formula & system & theory & remark & result \\
\hline
amorphous SiO2 with 4.1 Si-CH3 per nm² & etch step (*O)2Si(CH3)2 + HF(g) + HF(g) → (*O)SiF(CH3)2 + *OH + HF(g) (HF breaking the Si-O back bond, with a second HF as the proton's relay), at the Si that starts bonded to O at 1.64, O at 1.65, C at 1.84 and C at 1.85 Å, whose 1.65 Å bond breaks, 1.45 nm² cell & HSE06-D3(BJ)//r2SCAN+rVV10 with a CCSD(T) cluster correction & not checked against measurements; one patch of a glass that a learned potential made; one site of one small amorphous model & total adsorption energy of the two co-adsorbed reactants (negative for exothermic adsorption) -0.76 eV \\
Si(110) with a monolayer of H (one on each outermost Si atom) & etch step (*Si)(*SiH)SiF2 + HF(g) + H2O(g) → (*SiH)SiF3 + *SiH + H2O(g) (HF breaking the Si-Si back bond, with H2O as the proton's relay; once the site has reacted with 1 HF), supercell cross-section 1.25 nm² & r2SCAN+rVV10 & not checked against measurements & total adsorption energy of the two co-adsorbed reactants (negative for exothermic adsorption) -0.90 eV; reaction energy ΔE_r (free reactants → free products) -1.98 eV; adsorbed product complex energy with respect to the isolated reactants -2.03 eV; E_des of the gaseous product 0.04 eV \\